Calculated properties

Within HSE06//r2SCAN+rVV10, 4H-polytype SiC(000-1) with a single H on each top C atom, after it has adsorbed 4.1 HCl per nm² (0.98 nm² surface cell) (remark: a rebuilt layer, which a real surface needn't reach; on the hexagonally stacked one of this polytype's two terraces; r2SCAN+rVV10 missed its lab check on level shifts) is found to have an energy of the highest occupied electronic state in the slab's upper half, with the vacuum level at zero of -5.87 eV and a lowest empty level of the top half of the slab, measured from vacuum of -2.37 eV.

Within r2SCAN+rVV10, the band of the rock of CH3 bonded to N (the 2nd highest in wavenumber of 3 such; one mode per cell) at the reacting site before the step SiMe3* → SiMe2* + Me* (earlier: SiMe3(NMe2) dissociates at its bond to NMe2) on bare Ru(0001) surface (cell area 1.0 nm²) (remark: not checked against measurements) is found to have an absolute IR intensity A per cell (E-field perpendicular to the surface) of 0.0 km/mol.

Cl on O's site in amorphous Ga-Zn oxide (Ga:Zn = 1:2) (mean over sites, Fermi level at the conduction band minimum, against ½Cl2 and ½O2) was studied in HISS (remark: a learned potential made the glass; not checked against measurements), where its charged-state formation energy (q = +1) equals 2.38 eV.

In_Zr substitutional defect in amorphous ZrB2 (mean value over the sites sampled) was studied in RPBE on r2SCAN geometries (remark: not checked against measurements; a learned potential made the glass; sites were chosen for an easy hop of the host's atom), where its binding energy of the solute–V_Zr pair at neighbouring sites (positive = bound) equals 0.30 eV.

The etch step (*N)2SiF2 + Cl(g) → (*N)SiClF2 + *N• (Cl• breaking the Si-N back bond, from the Si side; once the site has reacted with 1 HF; the site also has a dative bond to *NH2) on β-phase Si3N4(0001) with surface densities of 6.0 nm⁻² for fluorine and 6.0 nm⁻² for NH (1.50 nm² surface cell) was studied in r2SCAN+rVV10 (remark: this method missed its lab check on barriers; any barrier to the etchant's arrival is left out; semilocal DFT tends to lower or remove radicals' barriers; the gas has taken charge in one state, which semilocal DFT tends to put too low; the saddle covers only a later part of the step; the saddle may be that of another motion), where its Ea from the adsorbed state equals 0.30 eV and its Ea,overall (largest rise from any state to a later one) equals 0.30 eV.

Within PBE0-D3(BJ)/SMD//B3LYP-D4, the aqueous reaction H3PO4 + Zn(OH)(SH)(H2O)2 → Zn(OH)(OP(O)(OH)2)(H2O)2 + H2S (un-ionized molecules at 1 M in pure water, without explicit solvation) (remark: checked against only a few measurements) is found to have a free-energy change ΔG from reactants to products at 25 °C of -21.2 kJ/mol.

CuI (No. 216) (under (111)[11-2] shear, all other stress components relaxed) was studied in r²SCAN, where its d(Cu–I) of the most stretched bond at shear strain γ = 17.5% equals 2.625 Å, its d(Cu–I) of the most stretched bond at shear strain γ = 21% equals 2.633 Å, its d(Cu–I) of the most stretched bond at shear strain γ = 24.5% equals 2.643 Å, its d(Cu–I) of the most stretched bond at shear strain γ = 28% equals 2.655 Å, its d(Cu–I) of the most stretched bond at shear strain γ = 31.5% equals 2.669 Å and its d(Cu–I) of the most stretched bond at shear strain γ = 35% equals 2.685 Å.

An ordered monolayer of the alkyne C12H5F17 (R-C≡CH → RCC* + ½ H2, R = 1H,1H,2H,2H-perfluorodecyl) on bare Ni(111) (2.75 molecules per nm², 1 per cell) was studied in rev-vdW-DF2 (remark: this kind of calculation missed its lab check; such tilts were far too large), where its chain tilt angle from the surface normal equals 42 °.

an antiparallel bilayer of CdI2-type ZnBr2 on ZrSe2 midway between AbC AcB and AbC BaC stacking (bottom-up stacking notation, uppercase anions, strained into a commensurate 1×1 cell) was studied in rev-vdW-DF2 (remark: not checked against measurements; sensitive to the choice of valence shells), where its E_tot − E_tot(AbC AcB stacking) equals 18.03 meV per unit cell and its interlayer spacing d (between the facing atomic planes) equals 3.263 Å.

The B_Al-Ga_Al associate in wurtzite AlN (charge +1, spin 1/2, about C1 symmetry, nucleus: N with 4 Al at 1.87 to 1.90 Å, 2.9 Å from the atom with the most spin, the lower in isotropic coupling's size of 2 such) was studied in HSE06, where its principal component of A(¹⁴N) with the smallest absolute value equals 1.40 MHz, its ¹⁴N HFC principal value Aii (second largest in magnitude) equals 1.41 MHz, its largest-magnitude principal value of the ¹⁴N hyperfine tensor equals 8.09 MHz and its core-polarization correction to the ¹⁴N Fermi-contact hyperfine coupling equals -2.05 MHz.

Within rev-vdW-DF2 on r2SCAN+rVV10 geometries, one Ar atom in Y2Si2O7 (amorphous) (at one cell's bottleneck, in a ring of 3 Y, 3 Si and 6 O atoms, centred 1.81 Å from the nearest atom of the undisturbed glass, closest contact Ar to O 2.54 Å) (remark: not checked against measurements; a learned potential made the glass; bonds of the glass change) is found to have an overall permeation barrier along the optimal minimum-energy path (MEP) through the glass, referenced to the isolated gas species of 4.00 eV and an energy barrier for diffusion along the easiest path through the glass (highest point minus lowest-energy site) of 3.58 eV.

The point defect Ag_i in tetragonal PbTiO3 was studied in r2SCAN with HSE06 band edges (remark: a further charge may be stable; a lower state may be missing), where its upper limit of the stable charge-state range equals 3 e and its lowest stable charge state equals 0.00 e.